r2SCAN on HSE06 geometries run on theta-Al₂O₃ in C2/m, Mg substituting for Al next to Si substituting for Al, charge +1, spin 1/2, on the Al site with 4 O at a mean 1.77 Å and the Al site with 6 O at a mean 1.93 Å, about C1 symmetry, nucleus: O with 3 Al at 1.77 to 1.88 Å, 2.6 Å from the atom with the most spin (remark: HSE06, which gave the structure, may spread the hole too far) finished: quadrupolar coupling constant χ of oxygen-17 = 3.33 MHz, Voronoi spin population of the atom = 0.081 electrons